Simulation summary

formula  space group  system  method  electron effective mass [m₀]
Ge2H12B2N2  P21/c  -  rVV10  0.81
Na2ReF6  P-3m1  -  AM05  3.28
Sr3Sb2O4Te2  R-3m  -  DFT-LDA  0.45
magnesium gallium oxide (MgGa2O4)  Pnma  shear strain of +2.25% between the [100] and [010] directions  r²SCAN  0.28